Computed values

(110) WCrSi<sub>4</sub> surface in C2/m, No. 12, t<sub>film</sub> = 11.6 Å; DFT-PBE (remark: doubtful: it includes the strain energy of another functional's geometry); surface formation energy: 2.18 J m-2
ordered Sn<sub>0.5</sub>Ge<sub>0.5</sub>S<sub>0.25</sub>Se<sub>0.75</sub> in Pm, No. 6, two-dimensional structure, number of layers: 2; GLLB-SC; electron band mass: 0.47 m_0